| Formula | Space group | Theory | Result |
|---|---|---|---|
| Ba4CdZnP4 | I222 | r²SCAN+rVV10 | magnetic moment 0.00 μ_B/atom |
| CuMnNaS2 | No. 10 | DFT (PBE) | computed E_gap 1.30 eV |